First-principles data

cubic argon (Ar) (Pm-3n), under an applied pressure of 3 GPa | HSE06+D3 | calculated band gap 10.30 eV; vs experiment: Ar (solid, Fm-3m) at ambient pressure: band gap = 14.16 eV
orthorhombic diantimony pentoxide (Sb2O5) (Fdd2), (001) in-plane biaxial strain of -1% | r²SCAN | strain energy Es 1.045 meV atom⁻¹ | average in-plane normal stress (+ tensile, − compressive) -1.133 GPa
CuAu-I Ga0.5Al0.5As, under an applied pressure of 2 GPa | PBEsol+D3 | calculated band gap 1.06 eV
rhombohedral zirconium(IV) sulfide (ZrS2) (R-3m), in the unit cell of ZrSe2 | TPSS | calculated band gap 1.30 eV; vs experiment: unstrained ZrS2 (phase not stated): band gap = 1.7 eV (bulk)
PtTe (R-3m), +1.6% biaxial strain in the (0001) plane, other dimensions held | rVV10 | mean density of states in a window of roughly ±0.2 eV centred on EF 0.521 states/eV per atom | Fermi velocity averaged over the Fermi surface 7.123 10⁵ m/s | strain energy Es 7.324 meV atom⁻¹ | average in-plane normal stress (+ tensile, − compressive) 2.858 GPa
tetragonal ordered BeZn0.5Hg0.5S2 (P-42m), (001) in-plane biaxial strain of +1% | LDA | strain energy Es 1.025 meV atom⁻¹ | average in-plane normal stress (+ tensile, − compressive) 1.042 GPa
orthorhombic Ba2Ni3Ga (Pmm2) | HSE06 | calculated band gap 0.00 eV
cubic NaCaP (F-43m) | MS0 (remark: doubtful) | hole conductivity effective mass (directional harmonic mean) 3.337 m_0